Computed values

Q: What does RPBE give for a 2-atom Fe cluster on bare C54-TiSi<sub>2</sub>(001) (lowest-energy structure found, surface reactions included) (remark: the same calculation in r2SCAN+rVV10 missed its lab check; may include a change of the surface itself; it reacts with the surface, and a lower structure may well be missing; the thin slab distorts; the surface is metastable, as it has a lower form)?
A: The average adatom–adatom binding energy per atom of the cluster, isolated-adatom reference (positive = attractive) is -0.02 eV, the per-atom energy with the bulk metal as zero is -0.14 eV and the E<sub>b</sub>/n relative to isolated gas-phase atoms (positive = bound) is 4.40 eV.

Task: estimate the HSE06+D3(BJ)//r2SCAN+rVV10 result for Sb_4 supported on hydroxylated α-Al<sub>2</sub>O<sub>3</sub> (0001) with 15.3 bridging OH/nm² (lowest-energy structure found, unreacted with the surface) (remark: the same calculation in r2SCAN+rVV10 missed its lab check).
Answer: average adatom–adatom binding energy per atom of the cluster, isolated-adatom reference (positive = attractive) 1.92 eV, E<sub>b</sub>/n relative to isolated gas-phase atoms (positive = bound) 2.53 eV and E_2 + E_2 − E<sub>N</sub> (adsorbed clusters, N the total number of atoms) 2.91 eV